{"compound": "monoclinic Mg3Zn3S5Se", "space_group": "Cm", "method": "HSE06", "formation energy per atom [eV atom⁻¹]": -1.25}